First-principles data

[ωB97M-V/SMD//B3LYP-D4] first intermediate in the aqueous cleavage of the Si-N bond of Si(NHSiH3)2(OH)-NHSiH3 (a cluster model of silicon nitride) by water (helped by NH4⁺), 3 further explicit waters, etchant at 1 mol/L, associative path; at this point: adduct: Wiberg bond index (WBI) for the Si-N bond to the departing group = 0.76, central Si atomic charge (IAO) = 1.75 e, IAO charge on the leaving N = -1.17 e
[ωB97M-V/SMD//B3LYP-D4] TS3 for H2SO4-assisted Si–N hydrolysis of Si(NH2)3-NHSiH3 (Si3N4 cluster model) in water, 3 further explicit waters, etchant at 1 mol/L, its parts already together, associative path; at this point: H transfer: Wiberg bond index (WBI) for the Si-N bond to the departing group = 0.79, central Si atomic charge (IAO) = 1.75 e, IAO charge on the leaving N = -1.18 e
[ωB97M-V/SMD//B3LYP-D4] second transition state for H3PO4-assisted hydrolysis of the Si–N bond in the silicon nitride cluster model Si(NHSiH3)2(NH2)-NHSiH3 in aqueous solution, 3 further explicit waters, etchant at 1 mol/L, associative path; at this point: 2 H transfers: Wiberg bond index (WBI) for the Si-N bond to the departing group = 0.61, central Si atomic charge (IAO) = 1.71 e, IAO charge on the leaving N = -1.05 e
[ωB97M-V/SMD//B3LYP-D4] second intermediate in the HF-assisted hydrolysis of the Si–N bond of Si(NH2)3-N(SiH3)2 (silicon nitride cluster model) in aqueous solution, 3 further explicit waters, etchant at 1 mol/L, associative path; at this point: adduct: Wiberg bond index (WBI) for the Si-N bond to the departing group = 0.69, central Si atomic charge (IAO) = 1.71 e, IAO charge on the leaving N = -1.33 e, Si–O Wiberg index for the newly created bond = 0.52
[ωB97M-V/SMD//B3LYP-D4] third intermediate in the aqueous cleavage of the Si-N bond of Si(NH2)3-NHSi(OH)3 (a cluster model of silicon nitride) by HF with H3O⁺, 3 further explicit waters, etchant at 1 mol/L, its parts already together, associative path; at this point: adduct: Wiberg bond index (WBI) for the Si-N bond to the departing group = 0.70, central Si atomic charge (IAO) = 1.78 e, IAO charge on the leaving N = -1.22 e
[ωB97M-V/SMD//B3LYP-D4] fourth intermediate in the aqueous cleavage of the Si-N bond of Si(NH2)2-NH in the ring Si(NH2)2NH(SiH2NH) (a cluster model of silicon nitride) by acid hydrolysis with H3O⁺, 3 further explicit waters, etchant at 1 mol/L, associative path; at this point: adduct: Wiberg bond index (WBI) for the Si-N bond to the departing group = 0.38, central Si atomic charge (IAO) = 1.75 e, IAO charge on the leaving N = -0.96 e, Si–O Wiberg index for the newly created bond = 0.75
[ωB97M-V/SMD//B3LYP-D4] third transition state in the aqueous cleavage of the Si-N bond of Si(OH)3-NHSiH3 (a cluster model of silicon nitride) by F⁻ with NH4⁺, 3 further explicit waters, etchant at 1 mol/L, its parts already together, associative path; at this point: Si-N breaks and H transfer: Wiberg bond index (WBI) for the Si-N bond to the departing group = 0.09, central Si atomic charge (IAO) = 1.96 e, IAO charge on the leaving N = -1.00 e
[ωB97M-V/SMD//B3LYP-D4] first transition state in the aqueous cleavage of the Si-N bond of Si(OSiH3)(NH2)2-NHSiH3 (a cluster model of silicon oxynitride) by HF, 3 further explicit waters, etchant at 1 mol/L, associative path; at this point: Si-F forms: Wiberg bond index (WBI) for the Si-N bond to the departing group = 0.80, central Si atomic charge (IAO) = 1.82 e, IAO charge on the leaving N = -1.19 e, Wiberg bond index of the forming Si–F bond = 0.09